Calculated properties

When CoRh₃Ru₃ (space group R3m, No. 160) is calculated with r2SCAN, the density of states within about 0.2 eV of the Fermi level is 1.090 states/eV per atom, the spin polarisation near the Fermi level is -8.90 % and the largest spin moment on one atom is 2.161 μB.

We ran HSE06 on beta-TaNO(100) (thickness t = 14.7 Å) and found that its mean distance to the nearest neighbour is 1.991 Å, its distance between the film's outermost nuclei is 13.98 Å and its shortest distance between two atoms is 1.899 Å.

When a substitutional Zn impurity at the Au site (next to 1 Au, 1 In and 6 Sn) in Sn₃InAu₂ (space group P6̄m2, No. 187) (site fraction 1/12) is calculated with HISS, the density of states within about 0.4 eV of the Fermi level is 0.376 states/eV per atom.

When a substitutional Sn impurity at the Al site in antiperovskite AlSm₃C (site fraction 1/8) is calculated with PBEsol, the substitution energy is -1.69 eV.

We ran LDA on WTiZr₃Si₃ (space group P6̄c2, No. 188) and found that its density of states within about 0.4 eV of the Fermi level is 0.617 states/eV per atom.

When In₂Po₅ (space group C2/m, No. 12) is calculated with LDA, the lowest optical phonon at the zone centre (negative if imaginary) is 26.46 cm⁻¹.

When Cd₂CaCs₂S₄ (space group C2/m, No. 12) is calculated with PBEsol (remark: without LO-TO splitting), the top optical phonon is 293 cm⁻¹.

We ran r²SCAN+D3(BJ) on a substitutional Hf impurity at the Sn site in LN-type zinc tin trioxide (site fraction 1/8) and found that its substitution energy is -5.50 eV.

We ran WC on a (100) surface slab of CuIr₂Nb (film thickness ca. 8 Å, Miller indices {110} referred to the underlying tetragonal lattice) and found that its calculated band gap is 0.00 eV.

We ran r2SCAN on a substitutional Zn impurity at the Cu site (next to 8 Cu) in D03 AlCu₃ (Zn doping level: 4.17%) and found that its density of states within about 0.4 eV of the Fermi level is 0.263 states/eV per atom.

When AlScMg₃SiO₈ (space group Cm, No. 8) is calculated with r2SCAN, the energy of formation is -3.10 eV per atom.

We ran HSE06 on a neutral vacant In site (site 2 of 2) in AlGaInSb₃ (space group P3m1, No. 156) (36-atom supercell) (remark: doubtful) and found that its net spin moment of the cell is 0.001 μB and its largest spin moment on one atom is 0.180 μB.

We ran r2SCAN on Pd₈Fe(100) (space group I4/mmm, No. 139) (thickness t = 8.2 Å) and found that its calculated band gap is 0.00 eV.

We ran PBEsol on IrBaCsH₆ (space group F4̄3m, No. 216) and found that its calculated widest gap near the Fermi level is 2.778 eV and its calculated gap between filled and empty levels is 2.778 eV.

We ran SevenNet-l3i5 (machine-learned potential) on Fe₃Si₄(010) (space group C2/m, No. 12) (thickness t = 5.4 Å) and found that its surface energy is 2.18 J/m².

We ran PET-OMat-S (machine-learned potential) on Cr7NiMo8B8 (space group Cm) and found that its bulk modulus is 270 GPa.

When a substitutional Cu impurity at the Zr site in 1T-zirconium(IV) telluride (site fraction 1/9) is calculated with LDA (remark: doubtful: it includes the strain energy of another functional's geometry), the substitution energy is 4.11 eV.

We ran TM on a neutral P interstitial in CaPt3P (space group I4mm) (25-atom cell) and found that its density of states within about 0.4 eV of the Fermi level is 0.444 states/eV per atom.

We ran N12 on a substitutional F impurity at the O site (2-fold site) in lithium metaniobate (space group Pm, No. 6) (site fraction 1/18) (remark: doubtful: it includes the strain energy of another functional's geometry) and found that its substitution energy is -0.81 eV.

We ran WC on Al₃Ir (space group P6₃/mmc, No. 194) and found that its density of states within about 0.4 eV of the Fermi level is 0.227 states/eV per atom.

We ran LDA on Rh₂CoFeTi₈ (space group I4/mmm, No. 139) (remark: doubtful: it includes the strain energy of another functional's geometry) and found that its energy of mixing from Ti4CoRh and Ti4FeRh in the P4/mmm structure is 1.192 meV/atom.

We ran LDA on a free-standing 2D crystal of mercury dibromide (space group P3̄m1, No. 164) (number of layers: 4) and found that its ionization potential is 7.12 eV.

We ran r²SCAN+rVV10 on sodium nickel dioxide(010) (space group P2₁/c, No. 14) (thickness t = 4.5 Å) and found that its electron affinity is 4.05 eV.

When a neutral vacant Mg site in Pd₂Mg₄Sr (space group P4₂/mnm, No. 136) (28-atom supercell) is calculated with r2SCAN, the density of states within about 0.4 eV of the Fermi level is 0.417 states/eV per atom.